Br8 Np1 Pb2 Tl1 [P2/m, #10] by r2SCAN+U -> energy above the ground-state hull 47 meV atom⁻¹, crystallographic density Dx 5.39 g/cc
alpha-CaAlF₅ by DFT-r2SCAN -> DOS effective mass md* of the conduction band 0.58 m_e, conduction band effective density of states Nc at 300 K 1.1e+19 cm^-3, energy difference between the first and second conduction bands 1.58 eV, hole effective mass 9.0 m_e, hole DOS effective mass 8.7 m_e, valence band effective density of states Nv at 300 K 6.5e+20 cm^-3
Au4 Cu3 Mn1 [Pmma, #51] by DFT-r2SCAN -> manganese site moment 4.15 μ_B
Ti2RhPtGa2 [P-6m2] by DFT-r2SCAN -> Ti 3d PDOS per atom integrated over occupied states 2.8, DOS-weighted average of E − EF over occupied Ti 3d states -2.05 eV, Rh 4d PDOS per atom integrated over occupied states 8.3, DOS-weighted average of E − EF over occupied Rh 4d states -2.92 eV, Pt 5d PDOS per atom integrated over occupied states 8.9, DOS-weighted average of E − EF over occupied Pt 5d states -4.16 eV
Ge6 La4 Mg5 [Cmc2₁, #36] by DFT-r2SCAN -> plasma frequency ωp 0.78 eV, rms band velocity at the Fermi level 2.55 ×10⁵ m/s, figure of merit ρ0λ 219 ×10⁻¹⁶ Ω m², minimum unscreened plasma frequency 0.59 eV, highest plasma frequency ωp in any direction 1.02 eV, resistivity × MFP along the best axis 138 ×10⁻¹⁶ Ω m²
Al1 Ca2 Si1 [Amm2, #38] by DFT-r2SCAN -> wavelength at the reflectance minimum 500 nm, reflectivity at the dip 36 %
Ni2 P2 Pu1 Sr1 [P3̄m1, #164] by DFT-r2SCAN -> Ni–P nearest-neighbor distance 2.27 Å, Pu–Ni nearest-neighbor distance 2.95 Å, Sr–P nearest-neighbor distance 3.17 Å
Al1 Cd3 Pt4 [P4/mmm, #123] by DFT-r2SCAN -> average net Bader charge per Pt atom -0.99 e, average net Bader charge per Cd atom 0.57 e, average net Bader charge per Al atom 2.25 e
Co1 O14 S2 Tb2 Te2 [P1̄, #2] by r2SCAN+U -> total magnetic moment without the 4f contribution 3 μB per formula unit, magnetisation excluding the 4f contribution 0.12 T
Ge4 Pd2 Sc3 [C2/m, #12] by DFT-r2SCAN -> ε2^inter(3 eV) 14, ε2^inter(5 eV) 10
orthorhombic CuTa₂O₆ [Pmmm, #47] by DFT-r2SCAN -> modulus of rigidity 103 GPa, modulus of elasticity 262 GPa, ν 0.28, crystallographic density Dx 8.15 g/cc, bulk modulus −V(∂P/∂V) 194 GPa, universal anisotropy 1.3
Co8 Hf1 Zr3 [R3m, #160] by DFT-r2SCAN -> electronic density of states at the Fermi level N(EF) 0.56 per eV per atom
Y2Pd5Ge2 [P4/mmm] by DFT-r2SCAN -> Ge 4p PDOS per atom integrated over occupied states 3.0, DOS-weighted average of E − EF over occupied Ge 4p states -3.60 eV
B3 C2 La2 [Cmmm, #65] by DFT-r2SCAN -> ε2^inter(0.5 eV) 23, ε2^inter(0.75 eV) 10, ε2^inter(1 eV) 9.4, ε2^inter(1.25 eV) 15, ε2^inter(1.5 eV) 14, ε2^inter(2 eV) 10
Cd2 Cs2 S1 Te2 [C2/m, #12] by r2SCAN+rVV10 -> ΔE(VB1–VB2) 0.10 eV
Mg2 Sr2 Zn1 [C2/c, #15] by DFT-r2SCAN -> magnitude of the Mg quadrupole coupling constant 3.10 MHz, highest-frequency Mg NQR line 0.834 MHz, electric field gradient Vzz at Zn -1.75 ×10²¹ V/m², EFG asymmetry (Zn) 0.03, magnitude of the Zn quadrupole coupling constant 5.17 MHz, highest-frequency Zn NQR line 1.55 MHz
Ni1 O4 Sn1 Zn1 [Imma, #74] by r2SCAN+U -> ratio of bulk to shear moduli (K/G) 2.40, longitudinal wave speed cL 6.40 km/s, shear sound velocity 3.31 km/s, average acoustic velocity 3.71 km/s, Debye temperature 491 K, minimum phonon thermal conductivity 1.4 W m⁻¹ K⁻¹
Ag1 B1 Se2 [P2₁, #4] by r2SCAN+rVV10 -> C44 27.8 GPa, C55 18.5 GPa, C66 8.9 GPa, C15 -3.2 GPa, C25 -2.6 GPa, C35 -0.5 GPa
Am1 O5 V2 [Pmmn, #59] by DFT-HSE06 -> calculated lowest direct bandgap 0.51 eV
Ca1 Fe4 Si4 Zr1 [P4/mmm, #123] by DFT-r2SCAN -> ε2^inter(3 eV) 11, ε2^inter(5 eV) 8.7
Au1 Pt3 Sr2 Zn4 [P4̄m2, #115] by DFT-r2SCAN -> bulk elastic modulus 92 GPa
Br6 In2 Li1 Pu1 [R3̄, #148] by r2SCAN+rVV10 -> formation energy -1.38 eV/atom
Sc4ZrIr5 [P4/mmm] by DFT-r2SCAN -> Sc–Ir nearest-neighbor distance 2.77 Å, Zr–Ir nearest-neighbor distance 2.83 Å
Nb1 Ru5 Si4 [P4/mmm, #123] by DFT-r2SCAN -> Nb 4d PDOS at EF (states/eV/Nb atom) 1.06, Ru 4d PDOS at EF (states/eV/Ru atom) 0.31, Si 3p PDOS at EF (states/eV/Si atom) 0.088